hybrid DFT (HSE06) predicts that the (100) facet of CsCu$_2$Cl$_2$I [P2$_1$/m, #11] (21.2 Å slab) has a calculated lowest direct bandgap of 3.479 eV.

DFT-LDA predicts that $\mathrm{H_{O}}$ in reidite (ZrSiO$_4$) [I4$_1$/a, #88] (on 1 of 16 sublattice sites) has a total spin moment m$_s$ of the cell of 0.998 μB and a maximum spin magnetic moment on a single atom of 0.326 μB.

r²SCAN+D3(BJ) predicts that the (100) facet of Ga$_2$AlNP$_2$ [I$\bar{4}$m2, #119] (3.6 Å slab) has an IP of 5.44 eV.

hybrid DFT (HSE06) predicts that the (10$\bar{1}$0) facet of Zr$_3$CoNi$_2$Al$_3$ [P$\bar{6}$2m, #189] (5.9 Å slab) has a density of states N(E) averaged over approximately E$_F$ ± 0.2 eV of 0.569 states/eV per atom.